PET-OMat-S (machine-learned potential) gives tetragonal IrCoLaGe2 (space group I-4m2) an elastic constant C44 of 77.25 GPa, a Poisson's ratio (Hill average) of 0.263, a longitudinal speed of sound in a polycrystal of 4.535 km/s, a transverse speed of sound in a polycrystal of 2.572 km/s and an elastic Debye temperature of 323.4 K.
r2SCAN predicts that trigonal Ge3S2Se2Te2 (space group P3m1) (using the Sn3S2Se2Te2 cell parameters) has a density of states within about 0.2 eV of the Fermi level of 0.397 states/eV per atom.